Computed values

crystal  space group  theory  remark  energy relative to the Pna21 structure [meV/atom]
low cristobalite (silicon dioxide)  -  non-SCC DFTB (tight binding)  -  0.020
aluminium oxide (Al2O3)  R3m, #160  LAK  doubtful: it includes the strain energy of another functional's geometry  82.72
chalcopyrite magnesium silicon nitride  I-42d, #122  PBE+D3(BJ)  -  26.52
zinc germanium dinitride (ZnGeN2)  P21/c, #14  PBEsol  -  91.59